Simulation summary

Calculations on Mg4GaSn3 [P4/mmm] with r²SCAN yield a cell volume per atom of 22.3 Å³/atom.